Simulation summary

When monoclinic ZrWMo$_{2}$N$_{4}$ (P2/m, monoclinic) (under biaxial strain of +1% in the (010) plane) is calculated with DFT (PBE), the theoretical E$_{gap}$ is 0.0 eV.
We ran DFT (PBEsol) on zinc-blende ZnS (under biaxial strain of +1% in the (001) plane) and found that its mass density is 4.184 g/cc, its average nearest-neighbor distance is 2.325 Å, its shortest Zn–neighbor distance in the first coordination shell is 2.325 Å, its first-shell Zn bond distance (max.) is 2.325 Å and its strain perpendicular to the (001) plane is -1.230 %. Experimentally, unstrained ZnS (sphalerite, F-43m) has a density of 4.09 g/cm³.